crystal & symmetry & system & functional & refractive index at 589 nm, if that lies below the direct gap with spin-orbit coupling & birefringence at 589 nm, if that lies below the direct gap with spin-orbit coupling \\
\hline
ordered Ac2Te0.5Se0.5S2 & No. 10 & gap: HSE06, wavelength: 589, thickness: 500 & r2SCAN with spin-orbit coupling, by independent particles and with the shift to HSE06's gap, at 589 nm & 2.54 & 0.038 \\